Task: estimate the PBE0-D3(BJ)//ωB97X-D3(BJ) result for the reaction of HfCl₄ with H₂O₂ to form Hf(OOH)Cl₃ and HCl in the gas phase (remark: the same calculation in ωB97M-V missed its lab check on transition metals' reaction enthalpies).
Answer: enthalpy change from reactants to products at 298 K 7.4 kJ/mol

Task: estimate the CCSD(T)//PBE0-D3(BJ) result for the gas-phase reaction ZnEt2 + HF → ZnEtF + C2H6 (remark: not checked against measurements).
Answer: reaction enthalpy change, ΔH_rxn (298 K) -106.6 kJ/mol

Task: estimate the CCSD(T)//ωB97X-D3(BJ) result for the homogeneous gas reaction in which Ta(CH₃)₃Cl₂ and SiH₂Cl₂ swap ligands to yield Ta(CH₃)₂Cl₃ and SiH₂ClCH₃ (remark: not checked against measurements).
Answer: enthalpy change from reactants to products at 298 K -67.9 kJ/mol

Q: What does PBE0-D3(BJ) give for the gas-phase reaction SiBr4 + NH3 → SiBr3(NH2) + HBr?
A: The reaction enthalpy change, ΔH_rxn (298 K) is 16.4 kJ/mol and the reaction entropy at 298 K and 1 bar is 23 J/(mol K).

Task: estimate the ωB97M-V//PBE0-D3(BJ) result for the gas-phase reaction CH3C(CH3)O → CH3C(CH2)O + H (remark: not checked against measurements).
Answer: molar enthalpy of reaction at 298 K 401.4 kJ/mol

Task: estimate the ωB97M(2)//PBE0-D3(BJ) result for the gas-phase reaction Al(MeCp)I2 → AlI2 + MeCp (remark: not checked against measurements).
Answer: molar enthalpy of reaction at 298 K 326.3 kJ/mol

Q: What does ωB97M-V//PBE0-D3(BJ) give for the gas-phase reaction InH2(OiPr) → InH2(OH) + propene (remark: not checked against measurements)?
A: The reaction enthalpy change, ΔH_rxn (298 K) is 56.3 kJ/mol, the reaction free energy at 298 K and 1 bar is 7 kJ/mol, the reaction free energy at 500 K and 1 bar is -29 kJ/mol and the reaction free energy at 700 K and 1 bar is -63 kJ/mol.

Q: What does ωB97M(2)//PBE0-D3(BJ) give for the gas-phase reaction IrCl(PF3)2 + H2 → IrH(PF3)2 + HCl (remark: not checked against measurements)?
A: The reaction enthalpy change, ΔH_rxn (298 K) is 123.1 kJ/mol.

Q: What does ωB97M(2)//PBE0-D3(BJ) give for the gas-phase reaction cyclo[C(CH2CH3)(SiH3)CHCHCHCH] → cyclo[CH(CH2CH3)CHCHCHCH] + SiH2 (remark: not checked against measurements)?
A: The molar enthalpy of reaction at 298 K is 246.4 kJ/mol.

Q: What does PW6B95-D3(BJ)//ωB97X-D3(BJ) give for the gas-phase ligand exchange ZnCl2 + Si2H6 → ZnHCl + SiH3SiH2Cl (remark: not checked against measurements)?
A: The enthalpy change from reactants to products at 298 K is 25.9 kJ/mol.

Task: estimate the CCSD(T)//PBE0-D3(BJ) result for the gas-phase reaction SiEt4 → SiHEt3 + C2H4 (remark: not checked against measurements).
Answer: reaction enthalpy change, ΔH_rxn (298 K) 125.2 kJ/mol

Q: What does ωB97M-V//PBE0-D3(BJ) give for the gas-phase reaction Al(NEtMe)3 + HF → AlF(NEtMe)2 + HNEtMe (remark: not checked against measurements)?
A: The reaction enthalpy change, ΔH_rxn (298 K) is -107.3 kJ/mol, the reaction free energy at 298 K and 1 bar is -119 kJ/mol, the reaction free energy at 500 K and 1 bar is -128 kJ/mol and the reaction free energy at 700 K and 1 bar is -137 kJ/mol.

Task: estimate the r2SCAN-D4//ωB97X-D3(BJ) result for the gas-phase silylation Rh(CH2CHCH2)(CO)2 + Si2H6 → Rh(SiH3)(CO)2 + SiH3CH2CHCH2 (remark: not checked against measurements).
Answer: enthalpy change from reactants to products at 298 K 72.2 kJ/mol

Q: What does rev-vdW-DF2//PBE0-D3(BJ) give for the gas-phase reaction cyclo[CH2CH2CH2CH2CH2CH2CHCH] → cyclo[CH2CH2CH2CH2CH2CHCHCH] + H (remark: not checked against measurements)?
A: The molar enthalpy of reaction at 298 K is 337.0 kJ/mol.

Task: estimate the r2SCAN+rVV10//PBE0-D3(BJ) result for the gas-phase reaction IrO2 → IrO + O (remark: not checked against measurements; spin-orbit coupling is treated only roughly).
Answer: molar enthalpy of reaction at 298 K 547.0 kJ/mol

Q: What does r2SCAN-D4//PBE0-D3(BJ) give for the gas-phase reaction Al(NMe2)3 + H2O → Al(NMe2)2(OH) + HNMe2 (remark: not checked against measurements)?
A: The reaction enthalpy change, ΔH_rxn (298 K) is -49.9 kJ/mol.